- ilmenite-type BaCeO3, stress-free, space group R-3: r²SCAN+rVV10 (remark: not checked against measurements; the ilmenite-type cell's phonons weren't tested) mean bond length of Ba 2.693 Å, effective coordination number of Ba 5.8, mean bond length of Ce 2.265 Å, effective coordination number of Ce 6
- Ba3Zr2O7 in the Ruddlesden-Popper structure, epitaxial (001) film, 0% in-plane biaxial strain, I4/mmm symmetry: r²SCAN+rVV10 (remark: not checked against measurements; functionals give different space groups) mean bond length of Ba 2.897 Å, shortest bond of Ba 2.626 Å, effective coordination number of Ba 9.7, largest displacement of Ba from its ideal site 0.06 Å, mean bond length of Zr 2.099 Å, shortest bond of Zr 2.093 Å
- perovskite SrTiO3 with 3 Ba for Sr in 4 formula units, lowest arrangement found, (001) film at -1% biaxial strain, space group Pm: r²SCAN+rVV10 (remark: not checked against measurements; functionals give different space groups; for one orientation of the dopants) mean bond length of Ba 2.812 Å, shortest bond of Ba 2.750 Å, effective coordination number of Ba 11.9, largest displacement of Ba from its ideal site 0.09 Å, mean bond length of Sr 2.777 Å, shortest bond of Sr 2.689 Å
- ilmenite-type BaZrO3, stress-free, space group R-3: r²SCAN+rVV10 (remark: not checked against measurements; the ilmenite-type cell's phonons weren't tested) mean bond length of Ba 2.685 Å, effective coordination number of Ba 5.9, mean bond length of Zr 2.111 Å, effective coordination number of Zr 5.9
- perovskite-type BaSnO3, (110) film at -2% biaxial strain, space group Cmmm: r²SCAN+rVV10 (remark: not checked against measurements; functionals give different space groups) mean bond length of Ba 2.886 Å, shortest bond of Ba 2.856 Å, effective coordination number of Ba 12.0, largest displacement of Ba from its ideal site 0.00 Å, mean bond length of Sn 2.041 Å, shortest bond of Sn 2.019 Å
- BaTiO3 (hexagonal, 4H polytype), zero-stress equilibrium geometry, P21 symmetry: r²SCAN+rVV10 (remark: not checked against measurements; the 4H hexagonal cell's phonons weren't tested) mean bond length of Ba 2.901 Å, effective coordination number of Ba 11.8, mean bond length of Ti 1.951 Å, effective coordination number of Ti 5.6
- perovskite BaTiO3 with 1 Y for Ti and 1 F for O in 8 formula units, lowest arrangement found, stress-free, space group P1: r²SCAN+rVV10 (remark: not checked against measurements) mean bond length of Ba 2.869 Å, shortest bond of Ba 2.763 Å, effective coordination number of Ba 11.8, largest displacement of Ba from its ideal site 0.15 Å, mean bond length of Ti 1.919 Å, shortest bond of Ti 1.814 Å
- Hf-doped BaTiO3 perovskite (3 Hf replacing Ti per 8 f.u.), one quasirandom arrangement, vanishing stress tensor, sp. gr. Cm: r²SCAN+rVV10 (remark: not checked against measurements) mean bond length of Ba 2.876 Å, shortest bond of Ba 2.785 Å, effective coordination number of Ba 11.9, largest displacement of Ba from its ideal site 0.11 Å, mean bond length of Hf 2.073 Å, shortest bond of Hf 2.032 Å
- Ba-doped SrTiO3 perovskite (1 Ba replacing Sr per 4 f.u.), (111) film, +2% epitaxial strain, Pm phase: r²SCAN+rVV10 (remark: not checked against measurements; for one orientation of the dopants) mean bond length of Ba 2.823 Å, shortest bond of Ba 2.728 Å, effective coordination number of Ba 11.9, largest displacement of Ba from its ideal site 0.10 Å, mean bond length of Sr 2.783 Å, shortest bond of Sr 2.666 Å